Simulation summary

Ru₂VZr [P4/mmm] by HSE06 → formation energy -0.6 eV/atom
ScZr3C [Pm-3m] by LDA → formation energy -0.3 eV/atom
Ba₂FHI₂ [P-4m2], on the lattice of Ba2HFBr2 by HSE06 → calculated smallest direct gap 4.348 eV
ordered Hg₀.₈Zn₀.₂S₀.₄Se₀.₆ [Imm2] by HSE06 → calculated smallest direct gap 0.382 eV
ordered In₀.₈Ga₀.₂P₀.₈Sb₀.₂ [Imm2], at 6 GPa by GW (G0W0@r²SCAN) → calculated smallest direct gap 1.244 eV
CrGa4 [Im-3m] by r²SCAN → volume 18 Å³/atom
vanadium aluminum carbide MAX phase [P6₃/mmc], -0.5% biaxial strain in the (10-10) plane by HSE06 → volume 11 Å³/atom
Ba₂BiO₆Os [R-3], at 1.5 GPa by HISS (remark: not the ground state) → magnetic moment 0.3 μB/atom
NbPt2Al [P4/mmm] by AM05 (remark: without LO-TO splitting) → highest zone-center phonon 333 cm-1
L21 Ru₂SnZr, +1% biaxial strain in the (001) plane by MACE-MPA-0 (machine-learned potential) → lowest optical phonon at the zone centre (negative if imaginary) 188.3 cm⁻¹
CsTcF6 [Fm-3m] by AM05 → density of states within about 0.2 eV of the Fermi level 2.094 states/eV per atom, shear modulus (Hill average) 2.45 GPa, Young's modulus (Hill average) 6.77 GPa, elastic constant C11 23.60 GPa, elastic constant C12 2.70 GPa, elastic constant C44 0.32 GPa
BeMg₄S₄Te [R3m] by PET-OMAD-S (machine-learned potential) → elastic constant C44 10.59 GPa, Poisson's ratio (Hill average) 0.376, longitudinal speed of sound in a polycrystal 5.218 km/s, transverse speed of sound in a polycrystal 2.326 km/s, elastic Debye temperature 276.3 K
BaAgPSe3 [P21/m] by PBEsol → lowest optical phonon at the zone centre (negative if imaginary) -132.6 cm⁻¹
BaO₃Sr₂ [Immm] by MS0 → formation energy -2.7 eV/atom
SnPtTe4 [Imma] by PET-MAD-S 1.6 (machine-learned potential) → lowest optical phonon at the zone centre (negative if imaginary) 45.35 cm⁻¹
MgO₃Pt [Cmcm] by HSE06 → electron effective mass 1.07 m_e
Cs2KMoBrF5 [I4mm], +1.5% biaxial strain in the (001) plane by PBEsol → largest spin moment on one atom 1.870 μB, energy relative to the unstrained cell 1.359 meV/atom, mean in-plane stress, positive in tension 0.617 GPa
Pd4Cu3 [R3] by vdW-DF-cx (remark: doubtful: it includes the strain energy of another functional's geometry) → formation energy -0.1 eV/atom
Ag₅Sn [R32] by PBEsol → volume 18 Å³/atom
ordered Sc₀.₂₅In₀.₅Al₀.₂₅N [P2/m] by PBEsol → formation energy -0.7 eV/atom
CsPSn [R3m] by r²SCAN+D3(BJ) → calculated band gap 0.8 eV
trigonal AgC2N3 [P3121] by HSE06 → calculated smallest direct gap 4.697 eV
GaPt₂Sc [P4/mmm] by HSE06 → formation energy -1.1 eV/atom
AlBP₂ [P-4m2], at 4 GPa by PBEsol on HSE06 bands + spin-orbit coupling → electron mobility at 300 K (mean over directions) 298.9 cm²/(V s), electron mobility at 300 K (in the basal plane) 262.1 cm²/(V s), electron mobility at 300 K (along c) 372.4 cm²/(V s), hole mobility at 300 K (mean over directions) 501.9 cm²/(V s), hole mobility at 300 K (in the basal plane) 507.5 cm²/(V s)
Cd4HgTe5 [I-4] by Stillinger-Weber (force field) → volume 34 Å³/atom
Co₂SnY [Fm-3m] by r²SCAN+rVV10 → calculated band gap 0.0 eV
AuO₈RbSSe [P1] by PBEsol → static dielectric constant 7
Al₂LiY₃ [P4/mmm], on the lattice of Sc3LiAl2 by PBEsol → density of states within about 0.2 eV of the Fermi level 0.476 states/eV per atom
hafnium diselenide [Pbca] by r²SCAN (remark: doubtful) → static dielectric constant 24 [measured: HfSe2 (CdI2 type, P-3m1): static permittivity = 38.2 (in the basal plane, 298 K, from oscillator fit to reflectance, infrared reflectance)]
Zr2AlIn [I4/mmm], on the lattice of Zr2ZnIn by r²SCAN+SOC → density of states within about 0.2 eV of the Fermi level 0.627 states/eV per atom, mean Fermi velocity 4.813 10⁵ m/s
Cs2TlInBr4 [P2/m] by MACE-MPA-0 (machine-learned potential) → shear modulus (Hill average) 5.81 GPa, Young's modulus (Hill average) 15.24 GPa, Poisson's ratio (Hill average) 0.311, longitudinal speed of sound in a polycrystal 2.222 km/s, transverse speed of sound in a polycrystal 1.164 km/s, elastic Debye temperature 110.0 K
CaMg2As2O8 [P-3] by HSE06 → elastic constant C33 116.5 GPa, elastic constant C44 22.17 GPa, Poisson's ratio (Hill average) 0.340, longitudinal speed of sound in a polycrystal 6.088 km/s, transverse speed of sound in a polycrystal 2.995 km/s, elastic Debye temperature 408.8 K